Calculated properties

## Si dangling bond (backed by two Si and one O) with P in place of the Si near the interface of SiO2 on Si0.75Ge0.25(001) strained to Si, d_int = 0.8 Å (in Si₀.₇₅Ge₀.₂₅, from interface #2)
r²SCAN results
remark: one site in one model; shallow levels aren't counted
charge state with the lowest formation energy at every Fermi level in the Si₀.₇₅Ge₀.₂₅ gap: 0.00 e

## AlN(10-10), with one NH2 on each top Al and one H on each top N, reaction N-H* + AlH3(NMe3) → N-AlH2(NMe3)* + H2 (first ligand exchange), 0.93 nm² cell
rev-vdW-DF2//r2SCAN+rVV10 results
remark: r2SCAN+rVV10 missed its lab check on barriers; a higher saddle may lie on the way; a lower path may exist; other bonds change too
reverse activation barrier Ea,r with respect to the adsorbed products: 1.86 eV